With transition-state theory on PBEsol with r2SCAN+rVV10's prefactor, we obtain for the Ru monomer on Cu(111) with a quarter of the first-layer atoms replaced by Al (remark: not checked against measurements; functionals disagree on its spin; the added element's arrangement is assumed; only a scale, as the barrier is under 3 kT) a hopping rate per path in the easiest direction at 400 °C of 1.5e+11 s⁻¹.
With transition-state theory on r2SCAN+rVV10, we obtain for a single Ir adatom on bare AlN(10-10) (remark: this method missed its lab check on barriers; assumes that the spin changes freely along the path) a hopping rate per path in the easiest direction at 25 °C of 3.4e+06 s⁻¹, a hopping rate per path in the easiest direction at 100 °C of 5.1e+07 s⁻¹, a hopping rate per path in the easiest direction at 250 °C of 1.2e+09 s⁻¹ and a hopping rate per path in the easiest direction at 400 °C of 6.5e+09 s⁻¹.
With transition-state theory on RPBE, we obtain for Cu on Co(0001)-supported pseudomorphic bilayer Ni (one adatom) (remark: not checked against measurements; the added element's arrangement is assumed; only a scale, as the barrier is under 3 kT) a hopping rate per path in the easiest direction at 25 °C of 1.8e+11 s⁻¹, a hopping rate per path in the easiest direction at 100 °C of 2.8e+11 s⁻¹, a hopping rate per path in the easiest direction at 250 °C of 4.7e+11 s⁻¹ and a hopping rate per path in the easiest direction at 400 °C of 6.3e+11 s⁻¹.
Calculations on a single Al adatom on bare Ti-terminated TiN(111) with transition-state theory on r2SCAN+rVV10 with rev-vdW-DF2's prefactor (remark: this method missed its lab check on barriers; the program warned about an electronic state; the slab's magnetism may be an artefact) yield a hopping rate per path in the easiest direction at 25 °C of 2e+10 s⁻¹, a hopping rate per path in the easiest direction at 100 °C of 5.8e+10 s⁻¹ and a hopping rate per path in the easiest direction at 250 °C of 2e+11 s⁻¹.
With transition-state theory on RPBE with r2SCAN+rVV10's prefactor, we obtain for a single Al adatom on Al(111) with Ge in a quarter of its top layer (remark: not checked against measurements; the added element's arrangement is assumed; only a scale, as the barrier is under 3 kT) a hopping rate per path in the easiest direction at 250 °C of 3.5e+11 s⁻¹ and a hopping rate per path in the easiest direction at 400 °C of 5.9e+11 s⁻¹.
With transition-state theory on r2SCAN+rVV10 with PBEsol's prefactor, we obtain for a single Co adatom on the Ti(0001) surface (remark: this method missed its lab check on barriers; functionals disagree on its spin) a hopping rate per path in the easiest direction at 25 °C of 2.2e+10 s⁻¹ and a hopping rate per path in the easiest direction at 100 °C of 5.9e+10 s⁻¹.
Calculations on a single Cu atom adsorbed on the W(110) surface at a biaxial tensile strain of 3% with transition-state theory on PBEsol with r2SCAN+rVV10's prefactor (remark: not checked against measurements) yield a hopping rate per path in the easiest direction at 25 °C of 720000 s⁻¹, a hopping rate per path in the easiest direction at 100 °C of 1.2e+07 s⁻¹, a hopping rate per path in the easiest direction at 250 °C of 2.8e+08 s⁻¹ and a hopping rate per path in the easiest direction at 400 °C of 1.7e+09 s⁻¹.
With transition-state theory on PBEsol with r2SCAN+rVV10's prefactor, we obtain for Cl_1/α-Al₂O₃(0001) (adatom on the bare support) (remark: the same calculation in r2SCAN+rVV10 missed its lab check on barriers) a hopping rate per path in the easiest direction at 25 °C of 4.9e-07 s⁻¹, a hopping rate per path in the easiest direction at 100 °C of 0.0030 s⁻¹, a hopping rate per path in the easiest direction at 250 °C of 60 s⁻¹ and a hopping rate per path in the easiest direction at 400 °C of 15000 s⁻¹.
With transition-state theory on r2SCAN+rVV10, we obtain for a single Au adatom on Mo(110) (remark: this method missed its lab check on barriers) a hopping rate per path in the easiest direction at 25 °C of 6.7e+07 s⁻¹, a hopping rate per path in the easiest direction at 100 °C of 4.3e+08 s⁻¹, a hopping rate per path in the easiest direction at 250 °C of 3.5e+09 s⁻¹ and a hopping rate per path in the easiest direction at 400 °C of 1.1e+10 s⁻¹.
With transition-state theory on r2SCAN+rVV10, we obtain for a single Pd adatom on Si(111), with one H on each top Si atom (remark: this method missed its lab check on barriers; it lies within the top layers, so is no ordinary adatom) a hopping rate per path in the easiest direction at 25 °C of 29000 s⁻¹, a hopping rate per path in the easiest direction at 100 °C of 1.2e+06 s⁻¹, a hopping rate per path in the easiest direction at 250 °C of 9.1e+07 s⁻¹ and a hopping rate per path in the easiest direction at 400 °C of 9.8e+08 s⁻¹.
Calculations on Rh adatom (single) on Rh(111), top layer Rh_3Sb in composition with transition-state theory on r2SCAN+rVV10 with PBEsol's prefactor (remark: not checked against measurements; the slab's magnetism may be an artefact; the added element's arrangement is assumed) yield a hopping rate per path in the easiest direction at 25 °C of 5.4e+09 s⁻¹, a hopping rate per path in the easiest direction at 100 °C of 1.7e+10 s⁻¹ and a hopping rate per path in the easiest direction at 250 °C of 6.5e+10 s⁻¹.
Calculations on a single F adatom on bare NiSi(010), in the setting Pnma, whose b is the shortest axis with transition-state theory on r2SCAN+rVV10 (remark: this method missed its lab check on barriers; the search for paths was incomplete; probably depends on the cell's size; the thin slab distorts; the surface is metastable, as it has a lower form) yield a hopping rate per path in the easiest direction at 25 °C of 2.8e-05 s⁻¹, a hopping rate per path in the easiest direction at 100 °C of 0.082 s⁻¹, a hopping rate per path in the easiest direction at 250 °C of 760 s⁻¹ and a hopping rate per path in the easiest direction at 400 °C of 120000 s⁻¹.
Calculations on a single Cu adatom on one layer of pseudomorphic Co on Ru(0001) with transition-state theory on r2SCAN+rVV10 with PBEsol's prefactor (remark: not checked against measurements; a lower site may have been missed; the program warned about an electronic state; the added element's arrangement is assumed; only a scale, as the barrier is under 3 kT) yield a hopping rate per path in the easiest direction at 250 °C of 2e+11 s⁻¹ and a hopping rate per path in the easiest direction at 400 °C of 3.4e+11 s⁻¹.
Calculations on a single Mn adatom on Ta(110) with transition-state theory on PBEsol with r2SCAN+rVV10's prefactor (remark: the same calculation in r2SCAN+rVV10 missed its lab check on barriers) yield a hopping rate per path in the easiest direction at 25 °C of 470000 s⁻¹, a hopping rate per path in the easiest direction at 100 °C of 1.1e+07 s⁻¹, a hopping rate per path in the easiest direction at 250 °C of 3.7e+08 s⁻¹ and a hopping rate per path in the easiest direction at 400 °C of 2.7e+09 s⁻¹.
With transition-state theory on rev-vdW-DF2 with r2SCAN+rVV10's prefactor, we obtain for an isolated In adatom on the bare InP(110) surface (remark: the same calculation in r2SCAN+rVV10 missed its lab check on barriers; only a scale, as the barrier is under 3 kT) a hopping rate per path in the easiest direction at 400 °C of 7.3e+10 s⁻¹.
With transition-state theory on RPBE with rev-vdW-DF2's prefactor, we obtain for an isolated Al adatom on clean Ta-terminated θ-TaN(0001) (remark: the same calculation in r2SCAN+rVV10 missed its lab check on barriers) a hopping rate per path in the easiest direction at 25 °C of 4.4e+09 s⁻¹, a hopping rate per path in the easiest direction at 100 °C of 1.7e+10 s⁻¹ and a hopping rate per path in the easiest direction at 250 °C of 7.9e+10 s⁻¹.
With transition-state theory on r2SCAN+rVV10, we obtain for Co/1T-HfS₂ monolayer (single adatom) (remark: this method missed its lab check on barriers; may depend on the cell and k-mesh; assumes that the spin changes freely along the path) a hopping rate per path in the easiest direction at 25 °C of 0.023 s⁻¹, a hopping rate per path in the easiest direction at 100 °C of 18 s⁻¹, a hopping rate per path in the easiest direction at 250 °C of 35000 s⁻¹ and a hopping rate per path in the easiest direction at 400 °C of 2.3e+06 s⁻¹.
Calculations on a single W adatom on monolayer WSe2 with transition-state theory on HSE06//r2SCAN+rVV10 with r2SCAN+rVV10's prefactor (remark: the same calculation in r2SCAN+rVV10 missed its lab check on barriers; the adatom is metastable, as it's lower once it enters or rearranges the surface) yield a hopping rate per path in the easiest direction at 25 °C of 3.5e+10 s⁻¹ and a hopping rate per path in the easiest direction at 100 °C of 9.2e+10 s⁻¹.
Calculations on an isolated Cu adatom on H-terminated Ge(100)-(2×1) (one H per dimer atom) with transition-state theory on r2SCAN+rVV10 (remark: this method missed its lab check on barriers; the adatom is metastable, as it's lower once it enters or rearranges the surface; the prefactor is assumed, and may be tenfold off; only a scale, as the barrier is under 3 kT) yield a hopping rate per path in the easiest direction at 250 °C of 9e+10 s⁻¹ and a hopping rate per path in the easiest direction at 400 °C of 1.8e+11 s⁻¹.
Calculations on an isolated Cu atom on pristine W₂N(001) (tetragonal, prototype β-Mo₂N) with transition-state theory on RPBE with rev-vdW-DF2's prefactor (remark: the same calculation in r2SCAN+rVV10 missed its lab check on barriers; the surface is metastable, as it has a lower form) yield a hopping rate per path in the easiest direction at 25 °C of 0.033 s⁻¹, a hopping rate per path in the easiest direction at 100 °C of 27 s⁻¹, a hopping rate per path in the easiest direction at 250 °C of 59000 s⁻¹ and a hopping rate per path in the easiest direction at 400 °C of 4.1e+06 s⁻¹.
Calculations on an isolated Al adatom on the bare GaN(101̄0) surface with transition-state theory on r2SCAN+rVV10 (remark: this method missed its lab check on barriers; the search for paths was incomplete; a saddle lies slightly off the traced path) yield a hopping rate per path in the easiest direction at 25 °C of 5.7e+07 s⁻¹, a hopping rate per path in the easiest direction at 100 °C of 5.3e+08 s⁻¹, a hopping rate per path in the easiest direction at 250 °C of 6.7e+09 s⁻¹ and a hopping rate per path in the easiest direction at 400 °C of 2.7e+10 s⁻¹.
With transition-state theory on PBEsol with r2SCAN+rVV10's prefactor, we obtain for an isolated Mo adatom on Ir(111) under 1.5% biaxial compressive strain (remark: not checked against measurements) a hopping rate per path in the easiest direction at 25 °C of 3200 s⁻¹, a hopping rate per path in the easiest direction at 100 °C of 210000 s⁻¹, a hopping rate per path in the easiest direction at 250 °C of 2.5e+07 s⁻¹ and a hopping rate per path in the easiest direction at 400 °C of 3.5e+08 s⁻¹.
With transition-state theory on RPBE, we obtain for a single Cl adatom on Ni(111) (remark: the same calculation in r2SCAN+rVV10 missed its lab check on barriers; only a scale, as the barrier is under 3 kT) a hopping rate per path in the easiest direction at 250 °C of 1.7e+11 s⁻¹ and a hopping rate per path in the easiest direction at 400 °C of 3.2e+11 s⁻¹.